Calculated properties

formula, case, theory, remark, result
RhF6* → RhF5* + F* on Rh(111) already carrying 6.0 × 10¹⁴ CH3/cm², 1.01 nm² cell, RPBE//rev-vdW-DF2, the search may have missed a lower arrangement of the layer; any barrier to entering the layer is left out, E_TS − E(gas-phase reactant) -2.30 eV
single Ru adatom on single-layer WS2 with its in-plane lattice constant expanded by 3% in both directions, -, transition-state theory on rev-vdW-DF2 with r2SCAN+rVV10's prefactor, the same calculation in r2SCAN+rVV10 missed its lab check on barriers, hop frequency per pathway in the easiest direction at 25 °C 0.00013 s⁻¹; hop frequency per pathway in the easiest direction at 100 °C 0.29 s⁻¹; hop frequency per pathway in the easiest direction at 250 °C 1900 s⁻¹; hop frequency per pathway in the easiest direction at 400 °C 250000 s⁻¹